First-principles data

HSE06 ΔSCF on r²SCAN+rVV10 geometries run on hydroxylated α-Al₂O₃(0001) surface with 15.3 bridging OH groups per nm², surface O atom (bonded to Al, and to Mo of the adsorbate; 0.5 Å above the adsorbate-free surface's top heavy atom) beside the adsorbed product of the step O-MoCl4* + H2O → O-MoCl3(OH)* + HCl (earlier: MoCl5 binds at O-H and loses Cl as HCl), surface concentration Γ = 0.73 nm⁻² (remark: its lab check passed, but had no case like this; the product may have lower forms) finished: O 1s core-electron binding energy (CEBE) from the adsorbate-free substrate's vacuum level on a scale anchored to one measured line = 535.83 eV, oxygen 1s core-electron binding energy shift (ΔCEBE) from the same level in the substrate = 1.67 eV
r²SCAN ΔSCF on r²SCAN+rVV10 geometries run on hydroxylated monoclinic HfO₂ (001) facet with 7.6 μ-OH groups per nm², O atom (in C2H3O2; bonded to C; accepting 2 H bonds from O) of reacted acetic acid (split into C2H3O2 (on Hf) and H (on O)), surface concentration Γ = 0.95 nm⁻² (remark: its lab check passed, but had no case like this; other products may be lower) finished: O 1s core-electron binding energy (CEBE) from the adsorbate-free substrate's vacuum level on a scale anchored to one measured line = 536.70 eV, oxygen 1s core-electron binding energy shift (ΔCEBE) from the same level in the substrate = 1.40 eV, O 1s core-level shift excluding final-state screening, relative to the same line of the substrate = 0.16 eV, core-hole screening contribution to the O 1s BE shift relative to the substrate signal = 1.24 eV
PBEsol ΔSCF on r²SCAN+rVV10 geometries run on p(2×2)-O/Ir(111) (0.25 ML, fcc hollow), surface O atom (bonded to 3 Ir, and to Ti of the adsorbate; 0.1 Å above the adsorbate-free surface's top heavy atom) beside intact adsorbed Ti(NMe2)4, surface concentration Γ = 0.98 nm⁻² (remark: its lab check passed, but had no case like this; partly dissociated, with a bond stretched by over 18%) finished: binding energy Eb of the oxygen 1s level with respect to the Fermi energy after calibration to one experimental line = 530.82 eV
PBEsol ΔSCF on r²SCAN+rVV10 geometries run on clean monoclinic ZrO₂(1̄11) surface, O atom (bonded to Mo, and to Zr of the surface) of intact adsorbed MoO2Cl2, surface concentration Γ = 0.75 nm⁻² (remark: its lab check passed, but had no case like this; at best metastable, as a reacted form is lower) finished: O 1s core-electron binding energy (CEBE) from the adsorbate-free substrate's vacuum level on a scale anchored to one measured line = 535.88 eV, oxygen 1s core-electron binding energy shift (ΔCEBE) from the same level in the substrate = 0.54 eV
HSE06 ΔSCF on r²SCAN+rVV10 geometries run on amorphous InGaZnO4 with 6.9 OH per nm², surface O atom (bonded to H and In; donating an H bond to O; 0.4 Å above the adsorbate-free surface's top heavy atom) beside intact adsorbed SiMe2(NMe2)2, coverage 0.86 per nm² (remark: its lab check passed, but had no case like this; one small patch, and a learned potential made the glass; the surface is metastable, as it has a lower form; a bond of the surface opens) finished: O 1s core-electron binding energy (CEBE) from the adsorbate-free substrate's vacuum level on a scale anchored to one measured line = 534.84 eV, oxygen 1s core-electron binding energy shift (ΔCEBE) from the same level in the substrate = 0.31 eV
r²SCAN ΔSCF on r²SCAN+rVV10 geometries run on α-cristobalite SiO₂(101) with 4.9 Q³ silanols/nm², surface O atom (bonded to H and Si, and to Hf of the adsorbate; level with the adsorbate-free surface's top heavy atom) beside the adsorbed product of the step Hf-O-H* + SiCl4 → Hf-O-SiCl3* + HCl (earlier: HfCl4 binds at O-H and loses Cl as HCl, then H2O replaces the grafted group's Cl with OH, releasing HCl (three times)), surface concentration Γ = 0.61 nm⁻² (remark: its lab check passed, but had no case like this; the product may have lower forms) finished: O 1s core-electron binding energy (CEBE) from the adsorbate-free substrate's vacuum level on a scale anchored to one measured line = 539.77 eV, oxygen 1s core-electron binding energy shift (ΔCEBE) from the same level in the substrate = 1.79 eV, O 1s core-level shift excluding final-state screening, relative to the same line of the substrate = 1.50 eV, core-hole screening contribution to the O 1s BE shift relative to the substrate signal = 0.29 eV
HSE06 ΔSCF on r²SCAN+rVV10 geometries run on β-Ga₂O₃ (010) surface without adsorbates, surface O atom (bonded to 3 Ga; level with the surface's top heavy atom; one of 4 alike) (remark: its lab check passed, but had no case like this; the surface is metastable, as it has a lower form) finished: O 1s core-electron binding energy (CEBE) relative to vacuum after calibration to a single measured line = 536.64 eV, oxygen 1s core-electron binding energy shift (ΔCEBE) from the same level in the substrate = 0.35 eV
RPBE ΔSCF on r²SCAN+rVV10 geometries run on bare TiN(100), O atom (bonded to C, and to Ti of the surface) of intact adsorbed MeCHO, coverage 0.86 per nm² (remark: its lab check passed, but had no case like this) finished: binding energy Eb of the oxygen 1s level with respect to the Fermi energy after calibration to one experimental line = 530.48 eV
r²SCAN ΔSCF run on amorphous SiO₂ capacitor with TiN(001) electrodes and 1.7 excess O atoms per nm², O atom (bonded to 2 Si at 1.62 to 1.64 Å with an angle of 142°; 3.5 Å into the amorphous SiO2 from the electrode's outer plane) in a stack (remark: atoms' shifts narrowly missed their lab check; one small model of the interface; the oxide's binding energies are probably too high) finished: binding energy of the oxygen 1s core level from the Fermi energy, calibrated using one experimental line = 532.84 eV
r²SCAN ΔSCF on r²SCAN+rVV10 geometries run on hydrogen-passivated Si₀.₅Ge₀.₅(100)-2×1 surface (one H on each dimer atom), O atom (in C2H5O2; bonded to C, and to Si of the surface) of reacted acetic acid (turned into C2H5O2 (with H from the slab, on Si)), surface concentration Γ = 0.82 nm⁻² (remark: one random arrangement of the alloy; other products may be lower) finished: O 1s core-electron binding energy (CEBE) from the adsorbate-free substrate's vacuum level on a scale anchored to one measured line = 536.41 eV
PBEsol ΔSCF on r²SCAN+rVV10 geometries run on bare CoSi2(111), ending in a Si-Co-Si trilayer, O atom (bonded to C; one of 4 alike) of intact adsorbed W(CO)6, coverage 0.91 per nm² (remark: its lab check passed, but had no case like this; partly dissociated, with a bond stretched by over 18%; at best metastable, as a reacted form is lower) finished: binding energy Eb of the oxygen 1s level with respect to the Fermi energy after calibration to one experimental line = 532.22 eV
r²SCAN ΔSCF on r²SCAN+rVV10 geometries run on pristine NiSi(010) in the Pnma setting with b as the smallest lattice parameter, O atom (bonded to C; one of 4 alike) of intact adsorbed Mo(CO)6, surface concentration Γ = 0.89 nm⁻² (remark: its lab check passed, but had no case like this; the thin slab distorts; the surface is metastable, as it has a lower form; at best metastable, as a reacted form is lower; a bond of the surface opens) finished: binding energy Eb of the oxygen 1s level with respect to the Fermi energy after calibration to one experimental line = 532.72 eV
LAK ΔSCF on r²SCAN geometries run on orthorhombic Hf₀.₅Zr₀.₅O₂ film between (001)-oriented tungsten electrodes, O atom (bonded to 2 Hf at 2.03 to 2.29 Å and 1 Zr at 2.07 Å; 4.4 Å into the orthorhombic Hf0.5Zr0.5O2 from the electrode's outer plane that the polarization points away from) in a stack (remark: atoms' shifts narrowly missed their lab check; one small model of the interface; the oxide's binding energies are probably too high) finished: binding energy of the oxygen 1s core level from the Fermi energy, calibrated using one experimental line = 530.77 eV
r²SCAN ΔSCF on r²SCAN+rVV10 geometries run on pristine Mo(110), O atom (in C5O5W; bonded to C, and to 2 Mo of the surface) of the adsorbed product of the step W(CO)6 → W(CO)5* + CO*, surface concentration Γ = 0.89 nm⁻² (remark: its lab check passed, but had no case like this; the product may have lower forms) finished: binding energy Eb of the oxygen 1s level with respect to the Fermi energy after calibration to one experimental line = 531.25 eV
r²SCAN ΔSCF on r²SCAN+rVV10 geometries run on pristine (0001) facet of hexagonal-phase La₂O₃, surface O atom (bonded to 2 La, and to Hf of the adsorbate; 0.9 Å above the adsorbate-free surface's top heavy atom) beside the adsorbed product of the step HfCl4 → HfCl3* + Cl*, surface concentration Γ = 0.83 nm⁻² (remark: its lab check passed, but had no case like this; the product may have lower forms; a little less sure, as it converged slowly) finished: O 1s core-electron binding energy (CEBE) from the adsorbate-free substrate's vacuum level on a scale anchored to one measured line = 534.37 eV
r²SCAN ΔSCF on r²SCAN+rVV10 geometries run on gaseous dimethyl ether (Me2O), O atom (bonded to 2 C), gas phase, single molecule finished: O 1s core-electron binding energy (CEBE) relative to vacuum after calibration to a single measured line = 538.63 eV, XPS chemical shift of O 1s vs. O bonded to 2 H in H₂O(g) = -1.27 eV, initial-state contribution to the oxygen 1s chemical shift from oxygen with 2 bonded hydrogen neighbours in H₂O vapour = 0.01 eV, final-state term of ΔBE(O 1s) vs. gas-phase H₂O (reference O bonded to 2 H) = -1.28 eV
PBEsol ΔSCF on r²SCAN+rVV10 geometries run on bare Co(0001), O atom (in CH3O2S; bonded to S, and to 2 Co of the surface) of reacted MeSO3H (split into CH3O2S (on Co) and OH (on Co)), coverage 1.19 per nm² (remark: its lab check passed, but had no case like this; other products may be lower) finished: binding energy Eb of the oxygen 1s level with respect to the Fermi energy after calibration to one experimental line = 531.18 eV
r²SCAN ΔSCF on r²SCAN+rVV10 geometries run on bare Ru(0001), O atom (bonded to H and Si, and to Ru of the surface) of intact adsorbed SiMe3(OH), coverage 0.99 per nm² (remark: its lab check passed, but had no case like this) finished: binding energy Eb of the oxygen 1s level with respect to the Fermi energy after calibration to one experimental line = 532.41 eV
r²SCAN ΔSCF on r²SCAN+rVV10 geometries run on bare (101) surface of anatase TiO₂, surface O atom (bonded to 3 Ti; 0.6 Å below the surface's top heavy atom; one of 6 alike) finished: O 1s core-electron binding energy (CEBE) relative to vacuum after calibration to a single measured line = 535.92 eV, oxygen 1s core-electron binding energy shift (ΔCEBE) from the same level in the substrate = 0.34 eV, O 1s core-level shift excluding final-state screening, relative to the same line of the substrate = 0.06 eV, core-hole screening contribution to the O 1s BE shift relative to the substrate signal = 0.28 eV
RPBE ΔSCF on r²SCAN+rVV10 geometries run on pristine RuAl (110) facet, O atom (bonded to N, and to Ru of the surface) of intact adsorbed Co(CO)3(NO), surface concentration Γ = 1.00 nm⁻² (remark: its lab check passed, but had no case like this; at best metastable, as a reacted form is lower) finished: binding energy Eb of the oxygen 1s level with respect to the Fermi energy after calibration to one experimental line = 530.90 eV